## GaN, Os-on-Ga substitution (Os_Ga), charge 0, spin 1/2, about Cs symmetry, nucleus: Ga with 4 N at 1.95 to 1.96 Å, 3.21 Å from the atom with the most spin
PBEsol on HSE06 geometries results
remark: the isotropic part lacks core polarization
isotropic ⁶⁹Ga hyperfine coupling a: 80.6 MHz
axial ⁶⁹Ga hyperfine coupling b (A∥ = a + 2b): 2.47 MHz